DFT results

reaction of adsorbed cyclo[C(CHCH)CHCHCHCHCH] with adsorbed O to adsorbed cyclo[C(CHC)CHCHCHCHCH] and OH on Ru(10-11)
functional: optB88-vdW//rev-vdW-DF2
remark: not checked against measurements
reaction energy E_rxn, non-interacting separate adsorbates: 0.28 eV